Cd3HgSb4As4 (R3m) by DFT (PBEsol) -> ρ 7.502 g/cc, mean NN distance 2.803 Å, unit-cell parameter a 7.706 Å, cell length c 17.10 Å, mean interatomic distance between mercury and its 6 nearest neighbouring atoms 3.022 Å, mean interatomic distance between cadmium and its 6 nearest neighbouring atoms 3.008 Å
ZnCdN12 (P1) by r2SCAN meta-GGA -> ρ 2.723 g/cc, mean NN distance 1.297 Å, unit-cell parameter a 5.580 Å, unit cell dimension b 6.233 Å, mean interatomic distance between zinc and its 4 nearest neighbouring atoms 1.986 Å, mean interatomic distance between cadmium and its 4 nearest neighbouring atoms 2.258 Å
Ga6P3SbAs2 (Cm) by HSE06 hybrid DFT -> ρ 4.809 g/cc, mean NN distance 2.407 Å, unit-cell parameter a 14.83 Å, unit cell dimension b 3.981 Å, cell length c 9.517 Å, angle between the a and c axes of the conventional cell 105.9 °
Ga4NAs3 (Pmm2) by r2SCAN meta-GGA -> ρ 5.537 g/cc, mean NN distance 2.210 Å, unit-cell parameter a 3.810 Å, unit cell dimension b 7.683 Å, cell length c 5.304 Å, ⟨dNN⟩ (As site, 4-fold coordination) 2.428 Å